Compound; Symmetry; System; Method; Remark; Result
BaGe4O9; P321; -; HSE; -; "computed least direct gap 5.20 eV; computed band gap with spin-orbit coupling 5.20 eV"
V2GaC; P6_3/mmc; (10-10) facet; r²SCAN; -; surface energy 2.1 J/m2
Ag4BeGe2S7; Cc; -; HSE; -; "computed least direct gap 2.12 eV; computed band gap with spin-orbit coupling 2.02 eV; density 4.56 g/cm³; energy above competing phases 22 meV/atom"
Ba7PbLa16Cu4Pt4O40; P1; -; r²SCAN+U; -; formation energy -2.9 eV/atom
CuHg2AlS4; I-42m; -; r²SCAN, averaged at 300 K, over all directions; -; mean hole mass 2.44 mₑ
CaMg2N2; P-3m1; -; HSE; -; magnetic moment 0.0 μB/atom
perovskite ErCrO3; -; -; r²SCAN+U+rVV10; 4f moments left out; magnetic moment 0.0 μB/atom
LuFe4B; P6/mmm; (21-30) facet; r²SCAN; -; surface energy 2.4 J/m2
ordered ZnSe0.25S0.75; P-43m; -; DD-r²SCANH with spin-orbit coupling; -; computed band gap 3.5 eV
Ba8Sr8ZrTi15O48; Imm2; -; r²SCANh; -; computed band gap 3.1 eV
Ni8Sn; I4/mmm; elements: metals; r²SCAN; -; energy of the cheapest swap of two unlike atoms 0.03 eV
Ti3VO8; C222; -; r²SCAN+U; the magnetic order is undecided; "largest atomic moment 0.78 μB; magnetisation 0.08 T; lead of parallel spins over the best other order 0.0 meV per magnetic atom"
Co2(HPO2S)(HPO3)·2H2O; Pca2_1; -; r²SCAN+rVV10; -; "largest atomic moment 2.59 μB; magnetisation 0.00 T; lead of parallel spins over the best other order -2 meV per magnetic atom"
Li3Cr2VO6; C2/m; -; r²SCAN; -; formation energy -2.5 eV/atom
CaAu2Al3; C2/m; (11-3) surface; RPBE; -; adsorption energy of O by RPBE -1.91 eV
Ca2ZrO4; Pbam; -; HSE; -; "computed least direct gap 5.47 eV; computed band gap with spin-orbit coupling 5.47 eV"
TiTeSe; P21/m; (001) surface; r²SCAN+rVV10; -; work function 5.2 eV
SrAlSnH; P3m1; -; r²SCAN+rVV10; -; bulk modulus 46 GPa
AgZn2AlSe4; I-4; -; r²SCAN+rVV10; -; volume 23 Å³/atom
TiGe; Pnma; temperature: 1600; PET-MAD; -; difference between the largest and the smallest expansion along the cell's axes, from 300 K to 1600 K, in dynamics under a universal potential 16.3 10⁻⁶/K
Mn5PdS8; C2/m; -; r²SCAN; -; "shear modulus 22 GPa; Young's modulus 61 GPa"
Zr3NbC2N2; R-3m; (01-18) facet; RPBE; -; adsorption energy of N by RPBE -0.09 eV
BaAg; Pnma; (101) surface; r²SCAN; -; surface energy 0.5 J/m2
Ti13Co8Al9; R3m; -; r²SCAN; -; formation energy -0.5 eV/atom
Ba3Mg2Bi4; C2/m; -; r²SCAN+rVV10; -; magnetic moment 0.0 μB/atom
B2 W0.5Mo0.5; -; -; r²SCAN; -; formation energy 0.0 eV/atom
CdSbP; C2; -; r²SCAN+rVV10; no self-trapped carrier was found; hole self-trapping energy 0.00 eV
Ca2NbO4; Pbam; (111) surface; r²SCAN+rVV10; -; ionization potential 2.5 eV
Ta4BTe8; Pbam; -; r²SCAN+rVV10; -; formation energy -0.5 eV/atom
K2CO3; P2_1/c; (100) facet; r²SCAN+rVV10; -; ionization potential 4.4 eV
Ta3S4; P-3m1; (0001) surface; r²SCAN; -; surface energy 0.0 J/m2
Al2WO6; P-31m; -; r²SCAN; -; "depth of the self-trapped hole's level 1.58 eV; hole self-trapping energy 0.38 eV; depth of the level of a hole self-trapped on O 1.58 eV"